Simulation summary

Within DFT-r2SCAN, hexagonal Pd2Ni3In3 (P-62m) is found to have a lowest optical phonon frequency at Γ (imaginary shown as negative) of 55.75 cm-1.
Within DFT-PBEsol, Be3Zn3S5Se (P3m1) (-2% biaxial strain in the (0001) plane) is found to have a strain-induced change in total energy of 7.532 meV/atom and a direction-averaged in-plane stress σ_ip (positive for tension) of -3.619 GPa.
monoclinic Ba2AgAuO4 (C2/m) was studied in DFT-PBEsol (remark: doubtful), where its mean electronic dielectric constant ε_∞ equals 7.669 and its static refractive index n(0) averaged over directions equals 2.769.
cubic Sc3Ga (Pm-3m) was studied in mBEEF, where its E_f equals -0.3 eV/atom.